compound  space group  system  theory  remark  result
UScS3  Cmcm  As substituting for S (site 1 of 2), 16.7% As  HSE12  -  net spin moment of the cell 4.878 μB; largest spin moment on one atom 2.337 μB
CuCs₅O₂Te  P4/mmm  point defect Cd_Cu, site fraction 1/4  DFT-r2SCAN  doubtful: the moment doesn't fit the electron count, so bands are partly filled on this k-mesh  net spin moment of the cell 0.750 μB; largest spin moment on one atom 0.007 μB
AlK₃O₃  C2/m  point defect Cd_Al, site fraction 1/4  r²SCAN+rVV10  -  net spin moment of the cell 1 μB; largest spin moment on one atom 0.390 μB
TbNaS₂  R3̄m  point defect v_Tb⁰, supercell size: 28 atoms  DFT-PBEsol  -  net spin moment of the cell 39 μB; largest spin moment on one atom 6.032 μB
barium hexafluorostannate  Fm3̄m  point defect v_Ba⁰, supercell size: 32 atoms  DFT-r2SCAN  -  net spin moment of the cell 2 μB; largest spin moment on one atom 0.231 μB
EuBrI  Pnma  point defect v_Br⁰, supercell size: 24 atoms  DFT-r2SCAN  -  net spin moment of the cell 57 μB; largest spin moment on one atom 6.656 μB
TiFeBiSrO₆  R3  point defect N_O (next to 1 Fe and 1 Ti), site fraction 1/24  DFT-PBEsol  not the ground state  net spin moment of the cell 19 μB; largest spin moment on one atom 3.807 μB
KMnCl3  I4/mcm  neutral K vacancy, 30-atom cell  DFT (LDA)  doubtful  net spin moment of the cell 0.065 μB; largest spin moment on one atom 4.205 μB
Bi₂SrS₄  Cmcm  point defect As_S (next to 4 Bi), 6.25% As-doped  DFT-PBEsol  -  net spin moment of the cell 1 μB; largest spin moment on one atom 0.484 μB
CaAsSe₃  P1  point defect C_As (site 1 of 2), site fraction 1/6  DFT-PBEsol  -  net spin moment of the cell 1 μB; largest spin moment on one atom 0.223 μB
MnPbNa₂Cl₆  R3  point defect Cr_Mn, site fraction 1/4  DFT-PBEsol  -  net spin moment of the cell 19 μB; largest spin moment on one atom 4.418 μB
CrMgF₆  P312  point defect Crᵢ⁰, supercell size: 24 atoms  DFT-r2SCAN  -  net spin moment of the cell 12 μB; largest spin moment on one atom 2.573 μB
Cs2SrSn2Se4  C2/m  neutral Sn-on-Se antisite (7-fold site), 27-atom cell  DFT-r2SCAN  -  net spin moment of the cell 2 μB; largest spin moment on one atom 0.647 μB
H₂MnAsO₅  C2/c  point defect v_O⁰ (next to 1 As and 1 Mn), supercell size: 36 atoms  r²SCAN+rVV10  not the ground state  net spin moment of the cell 16 μB; largest spin moment on one atom 3.453 μB
MnNa₂TeO₆  R3  point defect Cr_Mn, site fraction 1/4  DFT-PBEsol  -  net spin moment of the cell 11 μB; largest spin moment on one atom 2.495 μB
HgCu₂GeS₃Se  Cm  point defect Ga_Hg, site fraction 1/4  r²SCAN+D3(BJ)-ATM  doubtful  net spin moment of the cell 0.162 μB; largest spin moment on one atom 0.010 μB
OsTlO3  R-3  neutral O vacancy, 40-atom cell  DFT-r2SCAN  doubtful  net spin moment of the cell 8 μB; largest spin moment on one atom 1.348 μB
KAlS2  C2  Zn substituting for Al (site 2 of 2), 1 in 8  DFT-r2SCAN  -  net spin moment of the cell 1 μB; largest spin moment on one atom 0.247 μB
CuLa₃SiS₇  P6₃  point defect Bi_S (site 2 of 3), site fraction 1/14  r²SCAN+D3(BJ)-ATM  -  net spin moment of the cell 1 μB; largest spin moment on one atom 0.226 μB
zinc-blende AlP  F-43m  Te substituting for Al, 3.7% Te  DFT-r2SCAN  doubtful  net spin moment of the cell 0.250 μB; largest spin moment on one atom 0.047 μB
SnHf₃SSe₇  P3m1  point defect v_Se⁰ (site 3 of 7), supercell size: 36 atoms  r²SCAN+D3(BJ)  doubtful: the moment doesn't fit the electron count, so bands are partly filled on this k-mesh  net spin moment of the cell 1.828 μB; largest spin moment on one atom 0.267 μB
MnKF₂Cl₂  C2/m  point defect v_F⁰, supercell size: 24 atoms  r²SCAN+rVV10  not the ground state  net spin moment of the cell 17 μB; largest spin moment on one atom 4.107 μB
elpasolite Cs2NaLaCl6  Fm-3m  neutral Cl interstitial, 30-atom cell  DFT-HSE06  -  net spin moment of the cell 1 μB
CsPSSe2  Immm  Bi substituting for Se, 1 in 16  DFT (LDA)  -  net spin moment of the cell 1 μB; largest spin moment on one atom 0.802 μB
FeBa₃N₃  P6₃/m  point defect P_N, site fraction 1/12  HSE12s  -  net spin moment of the cell 0.106 μB; largest spin moment on one atom 2.487 μB
Al₁₀Ge₂O₁₉  Cmc2₁  point defect F_O (site 15 of 15), site fraction 1/38  SCAN+rVV10  -  net spin moment of the cell 1 μB; largest spin moment on one atom 0.342 μB
NbTeBr₃  P2/c  point defect v_Br⁰ (site 1 of 3), supercell size: 40 atoms  r²SCAN+D3(BJ)  -  net spin moment of the cell 1 μB; largest spin moment on one atom 0.637 μB
calcium tungsten oxide  C2/c  point defect Zn_W, site fraction 1/4  r²SCAN+rVV10  -  net spin moment of the cell 4 μB; largest spin moment on one atom 0.792 μB
RuBa₃NaO₆  R3̄c  point defect Fe_Ru, site fraction 1/4  AK13  not the ground state  net spin moment of the cell 12 μB; largest spin moment on one atom 2.636 μB
SrZrO3  Pnma  Mo substituting for Zr, 25% Mo  DFT-r2SCAN  -  net spin moment of the cell 2 μB
MnCr2Se4  P-1  neutral Mn vacancy, 28-atom cell  DFT-r2SCAN  doubtful: the moment doesn't fit the electron count, so bands are partly filled on this k-mesh  net spin moment of the cell 3.626 μB; largest spin moment on one atom 4.048 μB
hcp nickel  -  point defect Si_Ni, site fraction 1/36  DFT-PBEsol  doubtful  net spin moment of the cell 20.12 μB